DFT results

At the PBEsol level, IrCuO$_4$ (Cmmm) (remark: doubtful) shows a compression modulus of 184 GPa.
At the r2SCAN level, TaRuNiSi$_3$ (R3m) shows a D(E) averaged from about 0.2 eV below to about 0.2 eV above E$_F$ of 0.360 states/eV per atom.
Experiment gives unstrained CuAlSe2 (chalcopyrite, I-42d) a refractive index of 2.6. At the PBEsol level, CuAlSe$_2$ (Cm) (on the lattice of CuAlS2) shows a reflectance (589 nm) of 29.47 %, an index of refraction n for 589 nm light of 3.306, a 589 nm extinction coefficient of 0.456, an index of refraction n for 193 nm light of 2.180 and a 193 nm extinction coefficient of 2.430.
According to PBEsol, AuSbO$_2$ (R$\bar{3}$m) (-1% biaxial strain in the (0001) plane) has an average volume per atom of 17 Å³ per atom.
Experiment gives unstrained InP (sphalerite, F-43m) a hole mass of 0.4 m_e. According to optB86b-vdW, zinc-blende InP (F-43m) (+6.75% shear strain between [001] and [110]) (remark: doubtful: the gap is so narrow that the bands may be inverted) has a hole effective mass m$_h$* harmonically averaged over directions of 0.135 m_e.
According to EV93, Na$_4$Ga$_4$As$_3$P (P1) has a CBM effective mass of 0.16 m_e.
According to HSE06, CsSbSeTe (R3m) has an average volume per atom of 36 Å³ per atom.
At the HSE06 level, U$_2$N$_2$Te (I4/mmm) (+3.6% shear strain between [100] and [001]) shows a net magnetization of 0.8 μB per atom.
According to HSE06+D3, C6H4F4Cl2N2 (P-1) has an average volume per atom of 13 Å³ per atom.
In experiments on KNbO3 (Amm2), the refractive index is 2.33 (at 633 nm). At the rMGGAC level, cubic perovskite KNbO$_3$ shows a photon energy at which the absorption coefficient reaches 10 μm⁻¹ of 2.991 eV, a reflectance (589 nm) of 18.65 %, an index of refraction n for 589 nm light of 2.520, a 589 nm extinction coefficient of 0.000, an index of refraction n for 193 nm light of 0.664 and a 193 nm extinction coefficient of 0.653.
At the HSEsol level, Sc$_2$FeAl$_4$Sn$_2$ (I4/mmm) shows a calculated bandgap of 0.0 eV.
According to HSE06, NiMo$_5$ (Cmmm) has a D(E) averaged from about 0.2 eV below to about 0.2 eV above E$_F$ of 0.791 states/eV per atom.
According to rVV10, Mn$_2$Ga$_2$Se$_5$ (P$\bar{3}$m1) (remark: not the ground state) has a D(E) averaged from about 0.2 eV below to about 0.2 eV above E$_F$ of 0.276 states/eV per atom, a maximum local spin moment of 4.167 Bohr magnetons, a MCA energy (positive for easy-axis anisotropy) of 0.092 meV per atom, a magnetocrystalline anisotropy constant K (K > 0 for an easy axis) of 0.620 MJ/m³, a μ$_{orb}$ of the most magnetic element of 0.019 Bohr magnetons and a shear modulus (VRH average) of 19.02 GPa.
At the HSE12 level, Cu4AlGa3O8 (P1) shows a calculated bandgap of 2.0 eV.
At the r2SCAN level, PbCdSSe (Cm) shows a CBM effective mass of 0.17 m_e.
According to PBEsol, Cr$_7$Te$_8$ (C2/m) has a net magnetization of 1.6 μB per atom.
At the r2SCAN level, Ni9ZnSb2 (P4/mmm) shows a formation energy of -0.1 eV atom⁻¹.
According to PBEsol, TaTiW$_2$Mo$_2$ (I4/mmm) has an average volume per atom of 16 Å³ per atom.
In the lab, Mn3Ga (D0_22, I4/mmm) at ambient pressure shows an ordered moment of 3.29 μB (for Mn, 2b site, total magnitude, tilted 21 deg from c-axis, neutron diffraction). At the PBEsol level, cubic Mn3Ga (Fm-3m) (at 1.5 GPa) shows a D(E) averaged from about 0.2 eV below to about 0.2 eV above E$_F$ of 1.095 states/eV per atom, an average band velocity magnitude at E$_F$ of 1.508 10⁵ m/s and a maximum local spin moment of 2.462 Bohr magnetons.
According to rVV10, C12H4Br4O2 (P21/c) (at 4 GPa) has a calculated lowest direct bandgap of 0.833 eV.
At the HSE06+D3(BJ) level, C$_6$H$_{11}$NO$_2$ (P$\bar{1}$) (+0.5% uniaxial strain along [010]) (remark: doubtful: a label or description may not fit the structure that was computed) shows a calculated bandgap of 6.6 eV.
At the LDA (VWN) level, Mn$_5$Pt (Cmmm) (+2.25% shear strain between [001] and [100]) shows a net magnetization of 0.0 μB per atom.
According to PBEsol, FePt2Zn (P4/mmm) (+2.4% biaxial strain in the (001) plane, other dimensions held) has an average in-plane stress (tensile positive) of 10.05 GPa.
At the PET-OMat-S (machine-learned potential) level, CsRbZn$_2$SbP (P$\bar{3}$m1) shows a C$_{44}$ of 10.69 GPa, an isotropic Poisson ratio (VRH) of 0.229, a longitudinal sound speed in the polycrystalline material of 3.418 km s⁻¹, a polycrystalline transverse sound velocity of 2.025 km s⁻¹ and a Debye temperature (elastic) of 209.5 K.
At the r²SCAN+D3(BJ) level, As$_5$P$_3$ (P1) (P1 order with 75% unlike pairs) shows a lattice parameter a of 5.735 Å, a b lattice parameter of 5.772 Å, a cell parameter along the c axis of 5.772 Å, a mass per unit volume of 4.416 g cm⁻³ and a mean nearest-neighbor separation of 2.363 Å.
According to rVV10, VPt$_3$S$_8$ (C2/m) has an average volume per atom of 19 Å³ per atom.
According to r²SCAN+rVV10, Rb$_2$CoF$_6$ (Fm$\bar{3}$m) (-2.4% uniaxial strain along [001]) has a maximum local spin moment of 3.463 Bohr magnetons, a strain energy E$_s$ of 0.652 meV per atom and an axial stress under uniaxial loading (tensile positive) of -0.525 GPa.
According to PET-MAD-S 1.6 (machine-learned potential), Mo$_2$TiSiC$_4$ (P3m1) has a lowest zone-center optical phonon frequency (negative if imaginary) of 83.49 cm⁻¹.
According to PBEsol, BaSb (P$\bar{6}$m2) has an average volume per atom of 41 Å³ per atom.
At the r2SCAN level, ordered Ta$_{0.375}$Nb$_{0.625}$N (P$\bar{6}$m2) (P-6m2 order with 6% unlike pairs) shows an average volume per atom of 11 Å³ per atom.
According to PBEsol, SrCoPdO$_6$ (P312) has an average volume per atom of 13 Å³ per atom.
At the r2SCAN level, Co$_6$NiSn$_2$Si$_2$ (P3m1) shows a D(E) averaged from about 0.4 eV below to about 0.4 eV above E$_F$ of 0.659 states/eV per atom, a spin polarisation near the Fermi level of -33.25 % and a maximum local spin moment of 1.663 Bohr magnetons.